First-principles data

Compound  System  Method  Remark  log10[uptake rate on Mo(110) / uptake rate on InGaZnO4] at 250 °C  log10[uptake rate on Mo(110) / uptake rate on InGaZnO4] at 400 °C  log10[uptake rate on Mo(110) / uptake rate on InGaZnO4] at 550 °C
bare Mo(110) as against amorphous InGaZnO4 with 6.9 × 10¹⁴ OH/cm²  initial uptake of MoF6 with no inhibitor, p_precursor = 10 Pa  transition-state theory on r2SCAN+rVV10 (no better than guessing on published processes)  this method missed its lab check on sticking probabilities; first steps on ideal surfaces, not a film's selectivity; one patch of a glass that a learned potential made; the slab has a lower form; this approach missed its lab check on selectivity; uptake on Mo(110) may be too high  0.0  0.0  0.0